DFT results

a Si vacancy with added 2 H near the interface of HfO2/SiO2 on Si(001), 3.0 Å into the Si from interface 1, the upper (001) face of Si against SiO2 by r2SCAN meta-GGA (remark: one site in one model; not checked against measurements) → binding energy (positive if bound) relative to 2 separate atoms of interstitial H 6.5 Å into the Si (Fermi level at the CBM of Si) 4.18 eV